Calculated properties

GGA-PBEsol run on Sb2SeTe2, free-standing 2D crystal finished: formation energy = -0.12 eV atom⁻¹
RPBE run on NbMoSe4, free-standing 2D crystal finished: DOS near EF (about ±0.2 eV) = 0.640 states/eV per atom
B3LYP run on CaCl2 [P42/mnm], at 6 GPa finished: theoretical lowest direct band-gap energy E_dir = 7.233 eV [experiment: CaCl2 (Pnnm) at ambient pressure: band gap = 10.5 eV (single crystal, XPS and quantum yield)]
SevenNet-0 (machine-learned potential) run on WTi2VO8 [Pmmm, No. 47] (remark: doubtful: it relaxed to a cell whose proportions differ from the given one's by over 8%; without LO-TO splitting) finished: ω_max(Γ) = 745 cm⁻¹
DFT-LDA run on CrTaN2 [P4/mmm], no spin finished: atomic volume = 9.3 A^3/atom
GGA-PBEsol run on HfSi2N4 [P21/m, No. 11] finished: a-axis length = 7.837 Å, length of lattice vector b = 3.051 Å, unit-cell edge length c = 7.897 Å, crystal density = 5.642 g/cc, ⟨dNN⟩ = 1.780 Å, angle β between the conventional lattice vectors a and c = 115.0 degrees
r²SCAN run on InGaZnO4 [R3m, No. 160] finished: theoretical Eg = 1.72 eV [experiment: InGaZnO4 (phase not stated): band gap = 3.4 eV]
AM05 run on 3C-SiC finished: formation energy = -0.26 eV atom⁻¹ [experiment: formation enthalpy = -65.3 kJ/mol (cubic, beta, 298.15 K)]